DFT (r2SCAN) predicts that MnO4V (I41md) has a max. atomic moment of 2.62 μB and an energy of the lowest non-ferromagnetic order relative to the ferromagnetic state of 14 meV per magnetic atom.